P_As× in K4ZnPAs [R3m] (relative to the pure elements, supercell of 28 atoms) was studied in DFT (LDA) (remark: doubtful: it includes the strain energy of another functional's geometry), where its defect formation energy equals 0.19 eV.
Within DFT (LDA), the (111) facet of IrSi2 [Fm-3m] (13.1 Å slab) is found to have a work function of 5.12 eV.
The (110) surface of MnFeNi2 [P4/mmm] (7.4 Å film) was studied in DFT (PBE), where its calculated band gap equals 0.00 eV.
Within DFT (PBEsol), the (0001) facet of C40 TaSi2 [P6422] (8.7 Å slab) is found to have a density of states within about 0.2 eV of the Fermi level of 0.730 states/eV per atom.